DFT results

NaAg2AlF6 (Fm-3m)
functional: DFT-HSE06
formation energy: -2.53 eV/atom

Rb2SBr4I2 (C2/m)
functional: DFT-PBEsol
formation energy: -0.93 eV/atom

RbScCdF6 (P312)
functional: r²SCAN+SOC
formation energy: -3.38 eV/atom

NbRuBi (F-43m)
functional: DFT-PBEsol
formation energy: -0.05 eV/atom

RhPtNiAl3 (P4mm)
functional: DFT-PBEsol
formation energy: -0.89 eV/atom

TaNi2B4 (Immm)
functional: LAK
remark: doubtful: it includes the strain energy of another functional's geometry
formation energy: -0.40 eV/atom

TiWC2 (R3m)
functional: DFT (LDA)
remark: doubtful: it includes the strain energy of another functional's geometry
formation energy: -0.58 eV/atom

TiNbCN (Pmma)
functional: DFT-r2SCAN
formation energy: -1.17 eV/atom

BeCu2PbSe4 (I-42m)
functional: WC
remark: doubtful: it includes the strain energy of another functional's geometry
formation energy: -0.32 eV/atom

ordered Ta0.25Nb0.75C (Pm-3m)
functional: r²SCAN-L
formation energy: -0.66 eV/atom

cubic perovskite CsCaCl3 (Pm-3m)
functional: DFT-PBEsol
formation energy: -2.36 eV/atom

La2CoCuC (P4/mmm)
functional: N12
formation energy: -0.16 eV/atom

HfZrCN (I41md)
functional: DFT-r2SCAN
formation energy: -1.58 eV/atom

HfPt2Te6 (R-3)
functional: vdW-DF3-opt2
remark: doubtful: it relaxed to a cell whose proportions differ from the given one's by over 8%
formation energy: -0.38 eV/atom

Pb2TiSnO6 (P4mm)
functional: mBEEF
formation energy: -2.00 eV/atom

RbLaTl2I6 (R3)
functional: DFT-HSE06
formation energy: -1.40 eV/atom

Lu3GeS2 (P-3m1)
functional: PET-OMAD-S (machine-learned potential)
formation energy: -1.51 eV/atom

CoSiO3 (Pmma)
functional: DFT (LDA)
remark: doubtful: it includes the strain energy of another functional's geometry
formation energy: -2.03 eV/atom

CaMgTl2 (Fm-3m)
functional: DFT (LDA)
remark: doubtful: it includes the strain energy of another functional's geometry
formation energy: -0.38 eV/atom

Hf2SnSb3 (P-4m2)
functional: r²SCAN+SOC
formation energy: -0.41 eV/atom

BaRh2O6 (P-31m)
functional: DFT (LDA)
formation energy: -1.61 eV/atom

MoRu3 (Pmm2)
functional: DFT-PBEsol
formation energy: -0.03 eV/atom

SnMoSe4 (Cm)
functional: r²SCAN+rVV10
formation energy: -0.31 eV/atom

θ-Al2Cu (I4/mcm)
functional: DFT-r2SCAN
formation energy: -0.16 eV/atom
lab value: formation enthalpy -40.2 kJ/mol, or -0.139 eV/atom (θ)

ScZrTi2Sb2 (I4mm)
functional: DFT-PBEsol
formation energy: -0.73 eV/atom

V5Ir (Cmmm)
functional: vdW-DF2
remark: doubtful: it includes the strain energy of another functional's geometry
formation energy: -0.25 eV/atom

Ba2LaRuO6 (R-3)
functional: MACE-MPA-0 (machine-learned potential)
remark: not the ground state
formation energy: -2.52 eV/atom

Sc4S3O4 (Amm2)
functional: SevenNet-0+D3(BJ) (machine-learned potential)
formation energy: -2.89 eV/atom

Mg5SSe4 (R3m)
functional: PET-OMat-S (machine-learned potential)
formation energy: -1.28 eV/atom

LuBrI2 (P21/m)
functional: DFT-HSE06
remark: doubtful: it includes the strain energy of another functional's geometry
formation energy: -1.73 eV/atom

TaTi3Si2Ge2 (Pmmm)
functional: r²SCAN+SOC
remark: doubtful: it includes the strain energy of another functional's geometry
formation energy: -0.40 eV/atom

Sb3Al2AsN2P2 (Cm)
functional: PET-OMAD-S (machine-learned potential)
formation energy: -0.02 eV/atom